Simulation summary

CCO* dissociation into CO* and C* on Ru(10-15) / r2SCAN+rVV10//rev-vdW-DF2 (remark: not checked against measurements) / energy change of the surface reaction, each species adsorbed on its own: -0.55 eV
the gas-phase dissociation Sn(OAc)⁻ (rearranged) → Sn⁻ + OAc / ωB97M-V//ωB97X-D3(BJ) (remark: not checked against measurements) / D(0 K): 3.75 eV
F⁻ formation from gas-phase MoF4(NH2)⁻ by neutral loss of MoF3(NH2) / ωB97M-V//ωB97X-D3(BJ) (remark: not checked against measurements) / D(0 K): 3.80 eV
aqueous [Au(NH2OH)(H2O)]⁺, linear, singlet, ligand bound by 1 amine N, protonated at O on N; ligand, in any protonation state: hydroxylamine / B3LYP-D4/C-PCM with no outer waters / Au–N coordination bond length for the ligand's amine group: 2.043 Å / r(Au–O_water): 2.083 Å